GGA-PBEsol predicts that Cl-for-O substitution in a monoclinic ZrO2(010) stack with TiN(001) electrodes on both sides (2.3 Å from the outermost atomic plane of the electrode at interface 1, coordinated by 1 Ti and 2 Zr, 9.2×10¹³ cm⁻²) (remark: one site in one model; includes another atom's leaving its site; not checked against measurements) has an E_f at the electrode's E_F (Cl2 and O2 molecule references) of 3.93 eV.